Calculations on a substitutional nitrogen impurity at the oxygen site adjacent to a substitutional silicon impurity at the zirconium site in monoclinic O₂Zr (space group P2₁/c) (charge +2, spin 1/2, on the O site with 3 Zr at a mean 2.09 Å, about C1 symmetry, nucleus: O with 3 Zr at 2.05 to 2.15 Å, 2.69 Å from the atom with the most spin) with r²SCAN on HSE06 geometries (remark: in a test radical the isotropic part was over 25% off the all-electron value) yield a Fermi contact hyperfine coupling a_iso of ¹⁷O of -3.71 MHz and a uniaxial hyperfine constant b of the oxygen-17 nucleus (A∥ = a + 2b) of -2.22 MHz.